Calculated properties

* AlFe2VB4 (space group Pmmm, No. 47): DFT-r2SCAN closest B–B contact distance 1.73 Å, distance between the nearest iron and boron atoms 2.12 Å, distance between the nearest aluminum and boron atoms 2.22 Å, distance between the nearest vanadium and boron atoms 2.25 Å
* KRbAs3 (space group Fmmm, No. 69): r2SCAN+rVV10 closest As–As contact distance 2.39 Å, distance between the nearest potassium and arsenic atoms 3.45 Å, distance between the nearest rubidium and arsenic atoms 3.59 Å
* Pt2CuSn4 (space group R-3m): DFT-r2SCAN distance between the nearest platinum and copper atoms 2.58 Å, distance between the nearest platinum and tin atoms 2.69 Å, distance between the nearest copper and tin atoms 2.81 Å
* Rb2YCu3F12 (space group C2): DFT-r2SCAN distance between the nearest copper and fluorine atoms 1.88 Å, distance between the nearest yttrium and fluorine atoms 2.19 Å, distance between the nearest rubidium and fluorine atoms 2.99 Å